Formula; Symmetry; Theory; Density of states within about 0.2 eV of the Fermi level [states/eV per atom]
Ti-Ir compound Ti2Ir; I4/mcm; DFT (r2SCAN); 1.076